Within HSE06, substitutional Pt on the Si site (Pt<sub>Si</sub>) in beta-trisilicon tetranitride in P6<sub>3</sub>/m, no. 176 (q = -4, with off-site relaxation of the platinum atom) is found to have an interatomic distance from Pt to its 3rd nearest N among the neighbours of Pt and of its original site of 2.28 Å, a radial force constant for the 3rd shortest Pt–N contact (counting N atoms neighbouring Pt or its unrelaxed site) of 4.0 eV/Å², a 2nd shortest Pt–Si distance, counting neighbors of Pt and of its unrelaxed position of 2.41 Å, a longitudinal force constant between Pt and the 2nd nearest of the Si atoms neighboring it or its starting site of 4.4 eV/Å², a platinum–nitrogen separation for the 4th closest N in the combined coordination environment of Pt and its unrelaxed site of 2.49 Å and a stretching constant k(Pt–N) for the 4th nearest N among atoms neighboring Pt or its starting site of 0.4 eV/Å².